* C10H9NO2Se (P-1): r2SCAN+rVV10 field gradient Vzz (N) -7.57 ×10²¹ V/m², field gradient's asymmetry (N) 0.35, quadrupole coupling size (N) 3.74 MHz, highest NQR line (N) 3.14 MHz, field gradient Vzz (Se) -67.9 ×10²¹ V/m², field gradient's asymmetry (Se) 0.82
* Tl5PSe4Br2 (#38): r2SCAN+rVV10 field gradient Vzz (P) -0.098 ×10²¹ V/m², field gradient's asymmetry (P) 0.06, field gradient Vzz (Br) -6.20 ×10²¹ V/m², field gradient's asymmetry (Br) 0.05, quadrupole coupling size (Br) 46.3 MHz, highest NQR line (Br) 23.2 MHz